- Zn3In2Te6 (P3m1): PBE+D3 computed E_gap 0.00 eV
- Ir3Co7 (P3m1, no. 156): r²SCAN D(E) averaged from about 0.2 eV below to about 0.2 eV above EF 0.864 states/eV per atom, spin polarization ratio near the Fermi energy -37.67 %, maximum atom-resolved spin moment 2.027 μB